When the product complex of the gas-phase protolysis RuF5 + N2H4 → Ru(NH2NH)F4 + HF (quartet) is calculated with ωB97X-D3(BJ) (remark: spin-contaminated), the S<sub>rel</sub> (298 K, 1 bar, separated reactants as zero) is -133.8 J/(mol K), the overall charge on the first reactant's atoms by Hirshfeld (stockholder) partitioning is -0.47 e and the excess of spin-up over spin-down electrons on the first reactant's atoms is 3.49.
We ran ωB97X-D3(BJ) on the reactant complex of the gas-phase reaction MoH2Cp2 + SiCl(OSiH3)3 → MoH2CpCl + Si(OSiH3)3(cyclo[CHCHCHCHCH]) (singlet; second reactant: a molecular model of a chloride; surface modeled: silica) and found that its S<sub>rel</sub> (298 K, 1 bar, separated reactants as zero) is -195.2 J/(mol K) and its overall charge on the first reactant's atoms by Hirshfeld (stockholder) partitioning is 0.06 e.
When the product complex of the gas-phase reaction MoOF4 + SiH(NH2)3 → MoH(O)F3 + SiF(NH2)3 (singlet; second reactant: a molecular model of a hydride on nitride; surface modeled: silicon nitride) is calculated with ωB97X-D3(BJ), the S<sub>rel</sub> (298 K, 1 bar, separated reactants as zero) is -163.9 J/(mol K), the additional inter-reactant Mo–N bond distance is 2.44 angstrom, the Mo–N Mayer BO (additional inter-reactant bond) is 0.34 and the overall charge on the first reactant's atoms by Hirshfeld (stockholder) partitioning is -0.26 e.
We ran ωB97X-D3(BJ) on the reactant complex of the gas-phase abstraction Pt(CH3)2(cod) + CH3 → Pt(CH2)(CH3)(cod) + CH4 (doublet; cod: 1,5-cyclooctadiene) and found that its S<sub>rel</sub> (298 K, 1 bar, separated reactants as zero) is -149.7 J/(mol K), its additional inter-reactant Pt–C bond distance is 2.18 angstrom, its Pt–C Mayer BO (additional inter-reactant bond) is 0.84, its overall charge on the first reactant's atoms by Hirshfeld (stockholder) partitioning is 0.13 e and its excess of spin-up over spin-down electrons on the first reactant's atoms is 0.70.
When the MoO<sub>2</sub>I<sub>2</sub>···SiF<sub>2</sub> reactant complex on the gas-phase insertion pathway to MoO<sub>2</sub>(SiF<sub>2</sub>I)I (spin multiplicity 1) is calculated with ωB97X-D3(BJ), the S<sub>rel</sub> (298 K, 1 bar, separated reactants as zero) is -163.6 J/(mol K), the additional inter-reactant Mo–F bond distance is 2.52 angstrom, the Mo–F Mayer BO (additional inter-reactant bond) is 0.18, the additional inter-reactant O–Si bond distance is 2.04 angstrom, the O–Si Mayer BO (additional inter-reactant bond) is 0.45 and the overall charge on the first reactant's atoms by Hirshfeld (stockholder) partitioning is 0.16 e.
When the Al(CH<sub>3</sub>)<sub>3</sub>···Si(NH<sub>2</sub>)(OSiH<sub>3</sub>)<sub>3</sub> reactant complex on the gas-phase pathway to Al(CH<sub>3</sub>)<sub>2</sub>(NH<sub>2</sub>) + Si(CH<sub>3</sub>)(OSiH<sub>3</sub>)<sub>3</sub> (singlet; second reactant: a molecular model of an amino group on oxide; surface modeled: silicon oxynitride) is calculated with ωB97X-D3(BJ), the S<sub>rel</sub> (298 K, 1 bar, separated reactants as zero) is -197.4 J/(mol K) and the overall charge on the first reactant's atoms by Hirshfeld (stockholder) partitioning is -0.26 e.
When the reactant complex of the gas-phase reaction Hf(N(CH3)2)4 + Si(OH)(NH2)3 → Hf(OSi(NH2)3)(N(CH3)2)3 + HN(CH3)2 (singlet; second reactant: a molecular model of a silanol on nitride; surface modeled: silicon nitride) is calculated with ωB97X-D3(BJ), the S<sub>rel</sub> (298 K, 1 bar, separated reactants as zero) is -214.2 J/(mol K), the additional inter-reactant Hf–N bond distance is 2.50 angstrom, the Hf–N Mayer BO (additional inter-reactant bond) is 0.33 and the overall charge on the first reactant's atoms by Hirshfeld (stockholder) partitioning is -0.06 e.
When the product-side complex on the gas-phase ligand-exchange pathway from WF<sub>6</sub> + AlH<sub>3</sub> to WHF<sub>5</sub> + AlH<sub>2</sub>F (spin multiplicity 1) is calculated with ωB97X-D3(BJ), the S<sub>rel</sub> (298 K, 1 bar, separated reactants as zero) is -124.2 J/(mol K), the additional inter-reactant W–Al bond distance is 2.92 angstrom, the W–Al Mayer BO (additional inter-reactant bond) is 0.19, the additional inter-reactant W–H bond distance is 1.80 angstrom, the W–H Mayer BO (additional inter-reactant bond) is 0.61 and the additional inter-reactant F–Al bond distance is 1.76 angstrom.
We ran ωB97X-D3(BJ) on the product complex of the gas-phase reaction RuO4 + Si(NH2)3 → RuO3 + Si(O)(NH2)3 (doublet; second reactant: a molecular model of a K centre, which is a threefold Si with an unpaired electron; surface modeled: silicon nitride) and found that its S<sub>rel</sub> (298 K, 1 bar, separated reactants as zero) is -161.0 J/(mol K), its additional inter-reactant Ru–N bond distance is 2.53 angstrom, its Ru–N Mayer BO (additional inter-reactant bond) is 0.25, its overall charge on the first reactant's atoms by Hirshfeld (stockholder) partitioning is -0.33 e and its excess of spin-up over spin-down electrons on the first reactant's atoms is 0.99.
When the reactant complex of the gas-phase reaction Zr(N(CH3)2)4 + Si(NH2)4 → Zr(NHSi(NH2)3)(N(CH3)2)3 + HN(CH3)2 (singlet; second reactant: a molecular model of an amino group; surface modeled: silicon nitride) is calculated with ωB97X-D3(BJ), the S<sub>rel</sub> (298 K, 1 bar, separated reactants as zero) is -238.0 J/(mol K), the additional inter-reactant Zr–N bond distance is 2.43 angstrom, the Zr–N Mayer BO (additional inter-reactant bond) is 0.37, the additional inter-reactant N–Si bond distance is 2.00 angstrom, the N–Si Mayer BO (additional inter-reactant bond) is 0.70 and the overall charge on the first reactant's atoms by Hirshfeld (stockholder) partitioning is -0.04 e.
When the reactant-complex minimum on the gas-phase potential energy surface for the protolysis Zn(C2H5)2 + (CH3)2NNH2 → Zn(CH3N(CH3)NH)(C2H5) + C2H6 (total electron spin 0) is calculated with ωB97X-D3(BJ), the S<sub>rel</sub> (298 K, 1 bar, separated reactants as zero) is -176.1 J/(mol K) and the overall charge on the first reactant's atoms by Hirshfeld (stockholder) partitioning is -0.15 e.
When the pre-reaction complex of the gas-phase addition WOCl<sub>4</sub> + NH<sub>3</sub> → W(NH<sub>2</sub>)(OH)Cl<sub>4</sub> (spin multiplicity 1) is calculated with ωB97X-D3(BJ), the S<sub>rel</sub> (298 K, 1 bar, separated reactants as zero) is -135.0 J/(mol K) and the overall charge on the first reactant's atoms by Hirshfeld (stockholder) partitioning is -0.30 e.
When the reactant complex of the gas-phase protolysis CuCl + (CH3)2NNH2 → Cu(CH3N(CH3)NH) + HCl (spin multiplicity 1) is calculated with ωB97X-D3(BJ), the S<sub>rel</sub> (298 K, 1 bar, separated reactants as zero) is -156.3 J/(mol K) and the overall charge on the first reactant's atoms by Hirshfeld (stockholder) partitioning is -0.25 e.
We ran ωB97X-D3(BJ) on the entrance complex for the PtCl(CO)2 + CH3Cl abstraction channel of the gas-phase PtCl2(CO)2 + CH3 reaction (total electron spin 1/2) and found that its S<sub>rel</sub> (298 K, 1 bar, separated reactants as zero) is -125.5 J/(mol K), its additional inter-reactant Pt–C bond distance is 2.06 angstrom, its Pt–C Mayer BO (additional inter-reactant bond) is 0.88, its overall charge on the first reactant's atoms by Hirshfeld (stockholder) partitioning is 0.08 e and its excess of spin-up over spin-down electrons on the first reactant's atoms is 0.98.
When the reactant complex of the gas-phase abstraction TiCpCl3 + CH3 → TiCpCl2 + CH3Cl (calculated as a doublet) is calculated with ωB97X-D3(BJ), the S<sub>rel</sub> (298 K, 1 bar, separated reactants as zero) is -107.5 J/(mol K), the overall charge on the first reactant's atoms by Hirshfeld (stockholder) partitioning is -0.01 e and the excess of spin-up over spin-down electrons on the first reactant's atoms is 0.04.
We ran ωB97X-D3(BJ) on an intermediate in the formation of MoO<sub>2</sub>(NH<sub>2</sub>NH)Br and HBr from MoO<sub>2</sub>Br<sub>2</sub> and N<sub>2</sub>H<sub>4</sub> by vapor-phase protonolysis (spin singlet, having only the reactant's H-N and the product's Mo-N among the reacting bonds) and found that its S<sub>rel</sub> (298 K, 1 bar, separated reactants as zero) is -163.5 J/(mol K), its additional inter-reactant Br–H bond distance is 2.10 angstrom, its Br–H Mayer BO (additional inter-reactant bond) is 0.28 and its overall charge on the first reactant's atoms by Hirshfeld (stockholder) partitioning is -0.38 e.
When the product complex of the gas-phase protolysis Rh(C2H4)2Cp + N2H4 → Rh(NH2NH)(C2H4)2 + CpH (spin multiplicity 1) is calculated with ωB97X-D3(BJ), the S<sub>rel</sub> (298 K, 1 bar, separated reactants as zero) is -195.5 J/(mol K) and the overall charge on the first reactant's atoms by Hirshfeld (stockholder) partitioning is -0.02 e.
When the reactant complex of the gas-phase protolysis TaF5 + HN(CH3)2 → Ta(N(CH3)2)F4 + HF (singlet) is calculated with ωB97X-D3(BJ), the S<sub>rel</sub> (298 K, 1 bar, separated reactants as zero) is -169.6 J/(mol K) and the overall charge on the first reactant's atoms by Hirshfeld (stockholder) partitioning is -0.30 e.
We ran ωB97X-D3(BJ) on the Si(CH<sub>3</sub>)<sub>3</sub>(OCH<sub>3</sub>)···Si(OH)(OSiH<sub>3</sub>)<sub>3</sub> reactant complex on the gas-phase pathway to Si(OH)(CH<sub>3</sub>)<sub>3</sub> + Si(OCH<sub>3</sub>)(OSiH<sub>3</sub>)<sub>3</sub> (singlet; second reactant: a molecular model of a lone silanol; surface modeled: silica) and found that its S<sub>rel</sub> (298 K, 1 bar, separated reactants as zero) is -195.1 J/(mol K) and its overall charge on the first reactant's atoms by Hirshfeld (stockholder) partitioning is 0.12 e.
We ran ωB97X-D3(BJ) on the product-complex minimum on the gas-phase potential energy surface for the protolysis MoOF<sub>4</sub> + HI → MoOF<sub>3</sub>I + HF (spin multiplicity 1) and found that its S<sub>rel</sub> (298 K, 1 bar, separated reactants as zero) is -117.7 J/(mol K) and its overall charge on the first reactant's atoms by Hirshfeld (stockholder) partitioning is -0.07 e.
We ran ωB97X-D3(BJ) on the reactant complex of the gas-phase reaction HfCpCl3 + cyclo[NHSiH2NHSiH2] → Hf(NHSiH2NHSiH2Cl)CpCl2 (singlet; second reactant: a molecular model of a silazane ring of two Si; surface modeled: silicon nitride) (remark: a structure keeps a stray imaginary mode) and found that its S<sub>rel</sub> (298 K, 1 bar, separated reactants as zero) is -195.6 J/(mol K).
When the pre-reaction complex of the gas-phase protolysis AlF<sub>3</sub> + HCl → AlClF<sub>2</sub> + HF (spin multiplicity 1) is calculated with ωB97X-D3(BJ), the S<sub>rel</sub> (298 K, 1 bar, separated reactants as zero) is -109.2 J/(mol K) and the overall charge on the first reactant's atoms by Hirshfeld (stockholder) partitioning is -0.30 e.
When the product-side complex on the gas-phase ligand-exchange pathway from TaBr<sub>5</sub> + Al(CH<sub>3</sub>)<sub>3</sub> to Ta(CH<sub>3</sub>)Br<sub>4</sub> + Al(CH<sub>3</sub>)<sub>2</sub>Br (spin multiplicity 1) is calculated with ωB97X-D3(BJ), the S<sub>rel</sub> (298 K, 1 bar, separated reactants as zero) is -164.4 J/(mol K), the additional inter-reactant Br–Al bond distance is 2.45 angstrom, the Br–Al Mayer BO (additional inter-reactant bond) is 0.57 and the overall charge on the first reactant's atoms by Hirshfeld (stockholder) partitioning is 0.07 e.
When the product-side complex on the gas-phase ligand-exchange pathway from TiCl<sub>4</sub> + AlH(CH<sub>3</sub>)<sub>2</sub> to TiHCl<sub>3</sub> + Al(CH<sub>3</sub>)<sub>2</sub>Cl (spin multiplicity 1) is calculated with ωB97X-D3(BJ), the S<sub>rel</sub> (298 K, 1 bar, separated reactants as zero) is -157.7 J/(mol K), the additional inter-reactant Cl–Al bond distance is 2.30 angstrom, the Cl–Al Mayer BO (additional inter-reactant bond) is 0.57 and the overall charge on the first reactant's atoms by Hirshfeld (stockholder) partitioning is -0.01 e.
When the product-side complex on the gas-phase ligand-exchange pathway from AlF<sub>3</sub> + Al(C<sub>2</sub>H<sub>5</sub>)<sub>3</sub> to Al(C<sub>2</sub>H<sub>5</sub>)F<sub>2</sub> + Al(C<sub>2</sub>H<sub>5</sub>)<sub>2</sub>F (spin multiplicity 1) is calculated with ωB97X-D3(BJ), the S<sub>rel</sub> (298 K, 1 bar, separated reactants as zero) is -174.0 J/(mol K), the additional inter-reactant F–Al bond distance is 1.86 angstrom, the F–Al Mayer BO (additional inter-reactant bond) is 0.53 and the overall charge on the first reactant's atoms by Hirshfeld (stockholder) partitioning is -0.08 e.
When the product-complex minimum on the gas-phase potential energy surface for the protolysis Ir(CH<sub>2</sub>CHCH<sub>2</sub>)(CO)<sub>3</sub> + CH<sub>3</sub>OH → Ir(CH<sub>3</sub>O)(CO)<sub>3</sub> + CH<sub>3</sub>CHCH<sub>2</sub> (spin multiplicity 1) is calculated with ωB97X-D3(BJ), the S<sub>rel</sub> (298 K, 1 bar, separated reactants as zero) is -165.0 J/(mol K) and the overall charge on the first reactant's atoms by Hirshfeld (stockholder) partitioning is 0.24 e.
When the reactant complex for HfI<sub>4</sub> + cyclo[OSiH<sub>2</sub>OSiH<sub>2</sub>] → Hf(OSiH<sub>2</sub>OSiH<sub>2</sub>I)I<sub>3</sub> in the gas phase (singlet; second reactant: a molecular model of a siloxane ring of two Si; surface modeled: silica) is calculated with ωB97X-D3(BJ), the S<sub>rel</sub> (298 K, 1 bar, separated reactants as zero) is -154.2 J/(mol K), the additional inter-reactant I–Si bond distance is 3.36 angstrom, the I–Si Mayer BO (additional inter-reactant bond) is 0.14 and the overall charge on the first reactant's atoms by Hirshfeld (stockholder) partitioning is -0.06 e.
We ran ωB97X-D3(BJ) on an intermediate in the gas-phase formation of RhI(CO)<sub>2</sub> and AlClI<sub>2</sub> from RhCl(CO)<sub>2</sub> and AlI<sub>3</sub> via ligand exchange (singlet, both breaking and forming bonds present) and found that its S<sub>rel</sub> (298 K, 1 bar, separated reactants as zero) is -180.5 J/(mol K) and its overall charge on the first reactant's atoms by Hirshfeld (stockholder) partitioning is 0.10 e.
We ran ωB97X-D3(BJ) on an intermediate of the gas-phase protolysis PtCl2(CO)2 + CH3CH(CH3)OH → Pt(CH3CH(CH3)O)Cl(CO)2 + HCl (spin singlet, having only the reactant's H-O and the product's Pt-O among the reacting bonds) and found that its S<sub>rel</sub> (298 K, 1 bar, separated reactants as zero) is -179.5 J/(mol K) and its overall charge on the first reactant's atoms by Hirshfeld (stockholder) partitioning is -0.15 e.
When the product complex of the gas-phase reaction Hf(CH3)2Cp2 + Si(NH2)4 → Hf(NHSi(NH2)3)(CH3)2Cp + CpH (singlet; second reactant: a molecular model of an amino group; surface modeled: silicon nitride) is calculated with ωB97X-D3(BJ), the S<sub>rel</sub> (298 K, 1 bar, separated reactants as zero) is -148.1 J/(mol K), the additional inter-reactant Hf–N bond distance is 2.40 angstrom, the Hf–N Mayer BO (additional inter-reactant bond) is 0.38 and the overall charge on the first reactant's atoms by Hirshfeld (stockholder) partitioning is 0.00 e.
We ran ωB97X-D3(BJ) on the product complex of the gas-phase ligand exchange TiI4 + Al(N(CH3)2)3 → Ti(N(CH3)2)I3 + Al(N(CH3)2)2I (singlet) and found that its S<sub>rel</sub> (298 K, 1 bar, separated reactants as zero) is -212.2 J/(mol K), its additional inter-reactant Ti–N bond distance is 2.12 angstrom, its Ti–N Mayer BO (additional inter-reactant bond) is 0.67 and its overall charge on the first reactant's atoms by Hirshfeld (stockholder) partitioning is -0.15 e.
We ran ωB97X-D3(BJ) on the reactant complex of the gas-phase ligand exchange Pt(MeCp)(CH3)3 + AlH3 → PtH(CH3)3 + AlH2(MeCp) (spin multiplicity 1) and found that its S<sub>rel</sub> (298 K, 1 bar, separated reactants as zero) is -183.5 J/(mol K), its additional inter-reactant Pt–Al bond distance is 2.85 angstrom, its Pt–Al Mayer BO (additional inter-reactant bond) is 0.22 and its overall charge on the first reactant's atoms by Hirshfeld (stockholder) partitioning is 0.32 e.